First-principles data

At the PET-OMat-S (machine-learned potential) level, PuRu2Si2 in Fmmm (+2.4% (001) biaxial strain) (remark: not the ground state) shows an energy relative to the unstrained cell of 15.40 meV/atom and a mean in-plane stress, positive in tension of 6.114 GPa.
According to r2SCAN, Ca2LaInS4 in P2/m ((001)-plane biaxial strain: +2.4%, cell clamped out of plane) has an energy relative to the unstrained cell of 10.40 meV/atom and a mean in-plane stress, positive in tension of 2.686 GPa.
According to PBEsol, Ba2BiBr in R-3m (-2% (0001) biaxial strain) has an energy relative to the unstrained cell of 4.013 meV/atom and a mean in-plane stress, positive in tension of -0.764 GPa.
At the EAM (force field) level, TaWMo2Co12 in P-6m2 (-2% (0001) biaxial strain) shows an energy relative to the unstrained cell of 11.53 meV/atom and a mean in-plane stress, positive in tension of -7.967 GPa.